Simulation summary

* In4C (Pmma): r2SCAN meta-GGA calculated band-gap energy 0.00 eV
* ilmenite-type MnVO₃ (P1̄, #2): r2SCANh calculated band-gap energy 1.94 eV
* NbMoC₂ (R3̄m, #166): r2SCAN meta-GGA calculated band-gap energy 0.00 eV
* Mn2Ga2O5 (P63/mmc): r2SCAN+U calculated band-gap energy 0.57 eV
* AlRuO₄ (Cmmm, #65): r2SCAN meta-GGA calculated band-gap energy 0.00 eV
* TiSnO2 (Cmc21): r2SCAN+U+rVV10 calculated band-gap energy 0.00 eV
* Ag₂ZnSb (P2₁/c, #14): r2SCAN+rVV10 calculated band-gap energy 0.00 eV
* Zr₂VSi (P4/nmm, #129): r2SCAN meta-GGA calculated band-gap energy 0.00 eV
* La2Mo2Te5 (Pmma): r2SCAN+rVV10 calculated band-gap energy 0.00 eV
* PrEuTiO4 (P-1): r2SCAN+U (remark: 4f levels left out) calculated band-gap energy 0.19 eV
* Rb₂CuPd₂S₄ (Pm, #6): HSE06 hybrid DFT calculated band-gap energy 1.49 eV
* Tl₂Se₂O₇ (P1, #1): HSE06 hybrid DFT calculated band-gap energy 4.38 eV